Within scalar-relativistic r²SCAN, an isolated neutral Si–Y atom pair (lowest electronic state found) is found to have a highest occupied orbital energy (1.1 Å apart) of -2.93 eV, a highest occupied orbital energy (1.2 Å apart) of -2.44 eV, a highest occupied orbital energy (1.3 Å apart) of -3.23 eV, a highest occupied orbital energy (1.4 Å apart) of -3.31 eV, a highest occupied orbital energy (1.5 Å apart) of -3.39 eV and a highest occupied orbital energy (1.6 Å apart) of -3.48 eV.

polar orthorhombic HfO2 with Ce substituting for 6.25% of the cations (clamped to the polar phase's (111) plane at -1% biaxial strain, in its own lowest orientation, one quasi-random Hf30Ce2O64 cell) was studied in r²SCAN+rVV10 (remark: not checked against measurements), where its calculated band gap (counting any defect levels) equals 2.42 eV.

Within DD-RSH-CAM, interstitial Ta in BN (F-43m) (remark: a lower state may be missing; a further charge may be stable; this method missed its lab check) is found to have a lowest stable charge of -1 e.

Within r2SCAN, crystalline silicon (Fd-3m) with 7.7×10²⁰ cm⁻³ of tellurium impurities occupying 1.56% of the lattice sites (periodic array of neutral dopants, at the undoped r2SCAN lattice, site symmetry -43m) (remark: not checked against measurements) is found to have a mean nearest-neighbor distance of Te of 2.643 Å, a displacement of Te from the lattice site of 0.00 Å and a mean nearest-neighbor distance of the replaced atom in the undoped host of 2.357 Å.